Task: estimate the vdW-DF-C09 result for a Bi substitutional on Zr (Bi_{Zr}) in H4TiZr (C2/m) (1 in 4) (remark: doubtful: it includes the strain energy of another functional's geometry).
Answer: ΔE_sub 4.5 eV

Task: estimate the GGA-PBE result for a (010)-oriented surface of AsGaSn2Y2 (Amm2) (8.8 Å film).
Answer: avg. NN distance rNN 3.000 Å, distance between the top and bottom atomic planes of the slab 6.811 Å and shortest interatomic distance 2.910 Å

Task: estimate the LDA result for the (11-20) surface of Cr2SbTe (P-6m2) (6.0 Å film).
Answer: density of states within about 0.2 eV of the Fermi energy 0.573 states/eV per atom, spin polarization ratio near the Fermi energy 25.62 % and largest atomic spin magnetic moment 3.840 μB

Q: What does r²SCAN give for a (11-20)-oriented surface of AgAu2Pd (P-6m2) (8.7 Å film) (remark: doubtful: it includes the strain energy of another functional's geometry)?
A: The E_surf is 1.2 J/m².

Task: estimate the WC result for FeTi (Pm-3m).
Answer: density of states within about 0.2 eV of the Fermi energy 0.301 states/eV per atom and mean Fermi velocity ⟨vF⟩ 3.970 10⁵ m/s

Task: estimate the LDA result for a (110)-oriented surface of HfN2Ti (P4/mmm) (6.6 Å film).
Answer: WF 2.7 eV

Q: What does r²SCAN give for CdHg4Te5 (F222)?
A: The computed occupied-unoccupied gap is 0.000 eV.

Q: What does r²SCAN give for a S substitutional on N (S_{N}) (site 6 of 8) in CrN4NbW2 (P3m1) (12.5% S)?
A: The density of states within about 0.4 eV of the Fermi energy is 0.510 states/eV per atom.